Q: What does GFN1-xTB (tight binding) give for rhombohedral bismuth telluride (R3̄m) (ε_[0001] = +1.6%, uniaxial)?
A: The energy relative to the unstrained cell is 0.646 meV/atom and the uniaxial stress, positive in tension is 0.438 GPa.